* C10H13ClN2O4 [P21]: r²SCAN+rVV10 number of 2p electrons per nitrogen atom in filled states 2.9, DOS-weighted average of E − E_VBM over occupied N 2p states -7.31 eV, number of 3p electrons per chlorine atom in filled states 5.7, DOS-weighted average of E − E_VBM over occupied Cl 3p states -0.35 eV
* CoIr2Al4 [R-3m]: r2SCAN meta-GGA Ir–Al nearest-neighbor distance 2.49 Å, Co–Al nearest-neighbor distance 2.57 Å
* Ba2CaReO6 [P-1]: r²SCAN shifted to the HSE06 gap static refractive index n(0) 3.22, ε_inf 10.4, refractive index at 589 nm 0.08, long-wavelength Δn 1.008, Δn(589 nm) 0.067, direct absorption onset at α = 1 μm⁻¹ 1.33 eV
* MnF3 [Pbam]: r²SCAN+U number of 3d electrons per manganese atom in filled states 4.7, DOS-weighted average of E − E_VBM over occupied Mn 3d states -3.93 eV, number of 2p electrons per fluorine atom in filled states 5.6, DOS-weighted average of E − E_VBM over occupied F 2p states -4.07 eV
* Cs2ThBr4Cl2 [C2/m]: r²SCAN+rVV10 number of 5p electrons per cesium atom in filled states 6.0, DOS-weighted average of E − E_VBM over occupied Cs 5p states -6.49 eV, number of 6d electrons per thorium atom in filled states 2.2, number of 5f electrons per thorium atom in filled states 0.7, DOS-weighted average of E − E_VBM over occupied Th 5f states -0.86 eV, number of 4p electrons per bromine atom in filled states 5.5
* NiAgSn2 [P-3m1]: r2SCAN meta-GGA real part ε1 of the complex permittivity for 633 nm light -5.6, optical dielectric constant (imaginary part, 633 nm) 18
* TaB [Cmcm]: r2SCAN meta-GGA Drude plasma energy ħΩ_p 5.12 eV, √⟨v_F²⟩ 7.52 ×10⁵ m/s, ρ0λ product 14.6 ×10⁻¹⁶ Ω m², ωp,min 4.40 eV, max. plasma freq. 5.48 eV, ρλ product along the best axis 12.9 ×10⁻¹⁶ Ω m²
* Fr2KInCl6 [Fm-3m]: r²SCAN+rVV10 shifted to the HSE06 gap direct absorption onset at α = 10 μm⁻¹ 5.98 eV, direct absorption coefficient at 589 nm 0.00 per μm, photovoltaic efficiency limit of a 0.5 μm film from direct optical transitions 0.0 %